cleavage of SiH(NH2)2-H at its Si-H bond by the OH⁻ anion in water, a cluster model of hydrogen-rich nitride or polysilazane, associative pathway, 3 additional explicit waters, etchant concentration 1 mol/L by PBE0-D3(BJ)/SMD//B3LYP-D4 (remark: this method missed its lab check) => ΔG of the reactant complex vs. separated reactants (25 °C) 30.4 kJ mol⁻¹, Gibbs free energy difference ΔG at 25 °C of transition state 1 (Si-O formation accompanied by H transfer) with respect to the sum of the isolated reactants 55.6 kJ mol⁻¹, ΔG of the first intermediate (adduct) vs. separated reactants at 25 °C 23.3 kJ mol⁻¹, ΔG‡(TS2) with respect to the separated reactants for Si–H bond scission at 25 °C 50.3 kJ mol⁻¹, ΔG(separated reactants → Int2) at 25 °C, with the bond cleaved and a new substituent on the central atom 7.0 kJ mol⁻¹, TS3 free energy referenced to the free reactants (H transfer, 25 °C) 16.1 kJ mol⁻¹
aqueous oxidation of the Ge-Ge bond of GeH3-GeH3 (a cluster model of germanium) by H2O2 with HCl, microsolvated by 3 additional waters, 1 M etchant with its components preassociated, oxidation in a single step by ωB97M-V/SMD//B3LYP-D4 (remark: this method missed its lab check) => ΔG of the reactant complex vs. separated reactants (25 °C) 28.9 kJ mol⁻¹, Gibbs free energy of the product complex relative to the separated reactants at 25 °C -339.8 kJ mol⁻¹
aqueous-phase scission of the silicon–oxygen bond in Si(OH)2F-OSiH3 (a molecular model for SiO2) by the F⁻ ion, cluster-continuum, 1 added explicit waters, etchant at 1 M, addition–elimination via an adduct by DLPNO-CCSD(T)/CBS//B3LYP-D4 plus ωB97M-V/SMD solvation (remark: this method missed its lab check; with so few waters the separated reactants lie too high, so the etchant seems too reactive) => ΔG of the reactant complex vs. separated reactants (25 °C) -23.5 kJ mol⁻¹, free energy of the Si–F bond-forming transition state TS1 relative to the isolated reactants at 25 °C -5.9 kJ mol⁻¹, relative Gibbs energy of the intermediate adduct (25 °C, separated reactants taken as zero) -42.6 kJ mol⁻¹, Gibbs energy of the Si–O cleavage/H-transfer transition state TS2 at 25 °C relative to the reactants at infinite separation 21.3 kJ mol⁻¹, Gibbs free energy of the product complex relative to the separated reactants at 25 °C -30.8 kJ mol⁻¹
water attack on cluster-modeled Nb2O5 (NbO(OH)2-ONbO(OH)2) with Nb-O bond rupture in aqueous solution, hydrolytic cleavage in neat water with 3 additional explicit waters by ωB97M-V/C-PCM//B3LYP-D4 (remark: this method missed its lab check; includes the metal's uptake of water; the metal may hold too few waters; forms with a further bridge, which can be much lower, were left out) => ΔG of the reactant complex vs. separated reactants (25 °C) -67.8 kJ mol⁻¹, transition-state Gibbs energy with respect to the separated reactants (Nb–O scission, 25 °C) -17.5 kJ mol⁻¹, Gibbs free energy of the product complex relative to the separated reactants at 25 °C -32.8 kJ mol⁻¹
oxidative attack of ClO⁻ on the Si–Si bond of the SiH(SiH3)F–SiH3 cluster model of Si in water, multistep oxidation in 1 M etchant with 3 extra explicit solvent waters by r²SCAN-D4/SMD//B3LYP-D4 (remark: this method missed its lab check) => ΔG of the reactant complex vs. separated reactants (25 °C) 21.5 kJ mol⁻¹, relative Gibbs energy of the intermediate adduct (25 °C, separated reactants taken as zero) -3.7 kJ mol⁻¹, Gibbs energy of the second transition state relative to the separated reactants (Si-O forms, Si-Si breaks and O-Cl breaks, 25 °C) -2.4 kJ/mol, Gibbs free energy of the product complex relative to the separated reactants at 25 °C -476.9 kJ mol⁻¹
aqueous cleavage of the Si-Si bond of SiH-Si at a corner of a ten-atom cage cut from silicon and capped with H, as on a (111) face (a cluster model of silicon) by water (helped by NH3), 1 M etchant, +3 explicit H2O, direct reaction, no adduct formed by ωB97M-V/C-PCM//B3LYP-D4 (remark: this method missed its lab check) => ΔG of the reactant complex vs. separated reactants (25 °C) 36.2 kJ mol⁻¹, Gibbs energy change ΔG at 25 °C on going from the separate reactants to the first transition state (in which Si–O forms, Si–Si breaks and H is transferred) 84.0 kJ mol⁻¹, Gibbs energy with respect to the infinitely separated reactants of the intermediate with the bond cleaved and a new group attached to the centre at 25 °C 73.8 kJ mol⁻¹, G(TS2) − G(separated reactants) for H transfer at 25 °C 90.6 kJ mol⁻¹, Gibbs free energy of the product complex relative to the separated reactants at 25 °C -2.4 kJ mol⁻¹
HBr-mediated W–O bond scission in the WO3 model cluster WO2(OH)-OWO2OH in water, 3 extra explicit H2O, [preassociated etchant] = 1 M, via initial coordination of the entering group to the metal by ωB97M-V/SMD//B3LYP-D4 (remark: this method missed its lab check; includes the metal's uptake of water; the metal may hold too few waters; forms with a further bridge, which can be much lower, were left out) => ΔG of the reactant complex vs. separated reactants (25 °C) -20.9 kJ mol⁻¹, free energy of the W–Br bond-forming transition state TS1 relative to the isolated reactants at 25 °C -14.3 kJ mol⁻¹, G(first intermediate) − G(separated reactants) at 25 °C (intermediate with the bond intact and a new non-water group on the metal) -40.2 kJ mol⁻¹, Gibbs free energy change from the isolated reactants to the second transition state (involving 2 H transfers) at 25 °C 18.6 kJ mol⁻¹, relative free energy of the bond-intact second intermediate bearing a new non-aqua ligand on the metal (25 °C, sum of isolated reactants set to zero) -20.1 kJ mol⁻¹, free energy of the third transition state (W-O bond breaking) with respect to the isolated reactants at 25 °C 13.5 kJ mol⁻¹
hydrolysis of the Si–N bond in the silicon nitride cluster model SiF3-NHSiH3 by water in aqueous solution, in neat water with 2 additional explicit waters, associative route by ωB97M-V/SMD//B3LYP-D4 (remark: this method missed its lab check) => ΔG of the reactant complex vs. separated reactants (25 °C) 21.4 kJ mol⁻¹, free energy of the Si–O bond-forming transition state TS1 relative to the isolated reactants at 25 °C 25.2 kJ mol⁻¹, ΔG of the first intermediate (adduct) vs. separated reactants at 25 °C 7.4 kJ mol⁻¹, relative free energy of TS2 at 25 °C (Si-O bond formation, separated reactants taken as zero) 41.0 kJ mol⁻¹, relative free energy at 25 °C of the adduct formed as the second intermediate, with the sum of the isolated reactants set to zero 38.8 kJ mol⁻¹, ΔG‡ for Si-O cleavage with H transfer via TS3 measured from the separated reactants at 25 °C 39.8 kJ mol⁻¹
the aqueous cleavage of the Si-N bond of SiF3-N(SiH3)2 (a cluster model of silicon nitride) by water, 2 further explicit waters, in pure water, associative path by LC-ωPBE-D3(BJ)/SMD//B3LYP-D4 (remark: this method missed its lab check) => ΔG of the reactant complex vs. separated reactants (25 °C) 31.6 kJ mol⁻¹, free energy of the Si–O bond-forming transition state TS1 relative to the isolated reactants at 25 °C 34.5 kJ mol⁻¹, ΔG of the first intermediate (adduct) vs. separated reactants at 25 °C 6.3 kJ mol⁻¹, relative free energy of TS2 at 25 °C (Si-O bond formation, separated reactants taken as zero) 43.3 kJ mol⁻¹, relative free energy at 25 °C of the adduct formed as the second intermediate, with the sum of the isolated reactants set to zero 29.1 kJ mol⁻¹, ΔG‡ for Si-O cleavage with H transfer via TS3 measured from the separated reactants at 25 °C 44.6 kJ mol⁻¹
water attack on cluster-modeled InAs (In(OH)2(H2O)-AsH2) with In-As bond rupture in aqueous solution, hydrolytic cleavage in neat water with 3 additional explicit waters by ωB97M-V/C-PCM//B3LYP-D4 (remark: this method missed its lab check; includes the metal's uptake of water; the metal may hold too few waters) => ΔG of the reactant complex vs. separated reactants (25 °C) -23.4 kJ mol⁻¹, ΔG‡(TS2) with respect to the separated reactants for In–As bond scission at 25 °C 37.4 kJ mol⁻¹, Gibbs free energy of the product complex relative to the separated reactants at 25 °C 39.2 kJ mol⁻¹
aqueous oxidation of the Si-Si bond of SiH2-SiH2 in the ring SiH2(SiH2)4 (a cluster model of amorphous silicon) by H2O2, multistep oxidation in 1 M etchant with 3 extra explicit solvent waters by LC-ωPBE-D3(BJ)/SMD//B3LYP-D4 (remark: this method missed its lab check) => ΔG of the reactant complex vs. separated reactants (25 °C) 29.8 kJ mol⁻¹, relative Gibbs energy of the intermediate adduct (25 °C, separated reactants taken as zero) 102.5 kJ mol⁻¹, free energy of the second transition state (Si–O bond forming, Si–Si and O–O bonds breaking, hydrogen transfer) with respect to the isolated reactants at 25 °C 153.4 kJ mol⁻¹, Gibbs free energy of the product complex relative to the separated reactants at 25 °C -456.9 kJ mol⁻¹
the aqueous cleavage of the Si-Si bond of SiF-Si at a corner of a ten-atom cage cut from silicon and capped with H, as on a (111) face (a cluster model of silicon) by HF with H3O⁺, 3 further explicit waters, etchant at 1 mol/L, its parts already together, associative path by ωB97M-V/C-PCM//B3LYP-D4 (remark: this method missed its lab check) => ΔG of the reactant complex vs. separated reactants (25 °C) 38.0 kJ mol⁻¹, Gibbs free energy difference ΔG at 25 °C of transition state 1 (Si-F formation accompanied by H transfer) with respect to the sum of the isolated reactants 98.8 kJ mol⁻¹, relative Gibbs energy of the intermediate adduct (25 °C, separated reactants taken as zero) 96.5 kJ mol⁻¹, Gibbs free energy of TS2 (Si–Si cleavage and H transfer) relative to the separated reactants at 25 °C 145.9 kJ mol⁻¹, Gibbs free energy of the product complex relative to the separated reactants at 25 °C -59.0 kJ mol⁻¹